We ran rev-vdW-DF2 on SnPTe3 (C2/m, no. 12) and found that its D_calc is 5.331 g cm⁻³, its average nearest-neighbor distance ⟨dNN⟩ is 2.589 angstrom, its unit-cell edge length a is 7.382 angstrom, its lattice parameter b is 12.67 angstrom, its c is 7.455 angstrom and its interaxial angle β in the conventional cell is 108.0 °. When SnPTe3 (phase not stated) is measured, the density is 6.18 g/cm³.

When B2 FeCo (ε_[111] = +1%, uniaxial) is calculated with r²SCAN, the DOS within ~0.2 eV of EF is 0.374 states/eV per atom, the mean Fermi speed is 6.192 10⁵ m/s, the spin polarisation in the vicinity of the Fermi level is -32.40 % and the maximum spin magnetic moment on a single atom is 2.998 μ_B. Experiment gives unstrained FeCo (CuZn type, Pm-3m) an ordered moment of 3 μB (for Fe, ordered state).

When MgKSb (P4/nmm, no. 129) ((110)-plane biaxial strain: -1.5%) is calculated with LDA, the lowest optical phonon frequency at Γ (imaginary shown as negative) is 77.70 cm-1.

We ran GGA-PBE on Cd2ScKF8 (Cm, no. 8) and found that its average Cd-site bond length (5 nearest neighbors) is 2.236 angstrom.

When Ga2NP (P-6m2, no. 187) is calculated with PBE+D3(BJ) (remark: doubtful), the c is 6.842 angstrom.

We ran PBEsol+D3(BJ) on SnO (Pmn21, no. 31) (ε_[001] = -0.5%, uniaxial) (remark: doubtful: it relaxed to a cell whose proportions differ from the given one's by over 8%) and found that its lowest optical phonon frequency at Γ (imaginary shown as negative) is 82.30 cm-1.

When Sc2Sn2SeTe4 (Cm, no. 8) is calculated with PET-MAD-S 1.6 (machine-learned potential), the formation energy is -0.9 eV/atom.

When zinc-blende SiGe ((110)-plane biaxial strain: -1.6%) is calculated with Tersoff (force field), the strain energy is 6.718 meV/atom and the average in-plane normal stress (+ tensile, − compressive) is -3.238 GPa.

We ran MACE-MPA-0 (machine-learned potential) on CoZnPt2O4 (P2/m, no. 10) and found that its bulk modulus is 142 GPa.

When K5RbI6 (C2/m, no. 12) is calculated with MACE-MPA-0+D3(BJ) (machine-learned potential), the bulk modulus is 13 GPa.

When SnSSe (P3m1, no. 156) is calculated with PBE+D3(BJ), the DOS within ~0.4 eV of EF is 0.396 states/eV per atom.

We ran GGA-PBEsol on Pt2Fe (I4/mmm, no. 139) (fixed FeNi2 cell) and found that its calculated band gap is 0.0 eV.